Calculations on triclinic La1 Mn1 O4 Rh1 (No. 2) with r²SCAN+U yield a formation energy per atom of -2.31 eV atom⁻¹.

Calculations on monoclinic Bi2 Se5 Si1 (No. 14) with r²SCAN+rVV10 yield a formation energy per atom of -0.45 eV atom⁻¹.

With r²SCAN+U, we obtain for ScWO3 (R-3) a V/N of 11.9 A^3/atom.

With r²SCAN+D4, we obtain for As4Te6 (I-4) a crystal density of 5.13 g/cm^3. Experiment gives As4Te6 (monoclinic, C2/m) a density of 6.25 g/cm³.